When the reaction C=C + HBr → C(Br)-CH of one molecule with one C=C bond in C96H54 model of a-C:H at 36 at% H (at one 1.34 Å bond picked as typical, with the attacked C bonded to 1 H and 2 C, and the double bond's other C to 3 C at angles of 114° and 123° to the bond, at the transition state) is calculated with r2SCAN+rVV10 (remark: the glass is a bond-switching model; the highest of 2 saddles), the imaginary wavenumber ν̃‡ with the spectator glass atoms fixed is 51 cm^-1, the distance from the attacked C to the double bond's other C is 1.48 Å, the distance of the molecule's bromine atom from the attacked carbon atom is 2.47 Å, the Br–H distance (Br from the molecule, H the transferred atom) is 2.23 Å and the distance from the double bond's other C to the transferred H is 1.08 Å.